Simulation summary

SrYCoO4 (space group I4mm) | HSE06 hybrid DFT | theoretical Eg (direct) 3.15 eV | theoretical band gap with SOC 3.01 eV
monoclinic C4H5CuN2S3 (space group P21/c) | HSE06 hybrid DFT | theoretical Eg (direct) 2.91 eV | theoretical band gap with SOC 2.90 eV
AgTeSe (space group P1) | HSE06 hybrid DFT | theoretical Eg (direct) 0.88 eV | theoretical band gap with SOC 0.75 eV | theoretical lowest direct bandgap including spin-orbit interaction 0.85 eV
cubic VPbO3 | HSE06 hybrid DFT | theoretical Eg (direct) 2.12 eV
tetragonal NbMnRa2O6 (space group I4/mmm) | r²SCAN+U | theoretical Eg (direct) 1.57 eV | theoretical band gap with SOC 1.25 eV
monoclinic Ca(HSeO4)2·H2O (space group P21/c) | HSE06 hybrid DFT | theoretical Eg (direct) 5.83 eV | theoretical band gap with SOC 5.84 eV
tetragonal MnLiKS2 (space group I-4m2) | HSE06 hybrid DFT | theoretical Eg (direct) 3.90 eV
Li2Ge4O9 (space group Pca21) | r2SCAN meta-GGA | theoretical Eg (direct) 3.70 eV